Calculated properties

compound	symmetry	method	average volume per atom [Å^3/atom]
GdTiSb<sub>3</sub>	Pbcm	PBE+U	25.4